Simulation summary

a single Si adatom on Rh(110) was studied in DFT (PBEsol), where its shortest interatomic distance to Rh at the equilibrium adsorption site (lowest in energy) equals 2.32 Å, its adatom z coordinate at its ground-state site, with the clean surface's topmost atom at z = 0 equals 1.00 Å, its Bader charge at the lowest-energy site equals 0.62 e and its magnitude of the adatom's Hirshfeld magnetic moment (spin only) at the lowest-energy site equals 0.00 Bohr magnetons.